Calculated properties

crystal; space group; case; functional; result
rhombohedral KP3Zn4; R-3m; -; DD-r2SCANH with spin-orbit coupling; difference between the lowest direct and fundamental band gaps (E_dir − Eg) in DD-r2SCANH 0.26 eV
Ca2BeN2; P21/c; -; DD-RSH-CAM; theoretical band gap 3.44 eV
monoclinic Ag2VO2(PO4) (silver vanadium phosphorus oxide); C2/m; -; HSE; formation enthalpy -1.72 eV per atom
triclinic Ag3BiSe4; P-1; -; r²SCAN; electronic contribution to the dielectric constant from r2SCAN 15.36
monoclinic SSnTe; P21/c; -; r2SCAN+rVV10; mean atomic volume 33.1 Å³ per atom
BaIrAl3; Imma; -; r2SCAN+rVV10; "theoretical density 6.18 g cm⁻³; ΔE vs. competing phases 2 meV per atom; energy of cohesion 4.83 eV per atom; electronic DOS g(EF) 0.23 per eV per atom"
Sc2Ti3Si4; Pnma; (031) surface; r²SCAN; surface energy 1.89 J/m2
monoclinic C2La2N4O; C2/c; -; r2SCAN+rVV10; "hole polaron level depth (ε_pol − E_VBM) 1.08 eV; EST (hole) 0.32 eV"
orthorhombic CuN2Zr4; Cmcm; -; r²SCAN; total magnetic moment per atom 0.00 μB/atom
orthorhombic Ba2O5Y2; Ima2; -; r²SCAN; formation enthalpy -3.35 eV per atom
tetragonal ScSnTi; I4/mmm; -; r²SCAN; "theoretical density 5.37 g cm⁻³; ΔE vs. competing phases 16 meV per atom; energy of cohesion 4.54 eV per atom; electronic DOS g(EF) 0.59 per eV per atom"
hexagonal HgRb6Se4; P63mc; -; r2SCAN+rVV10; theoretical band gap 1.63 eV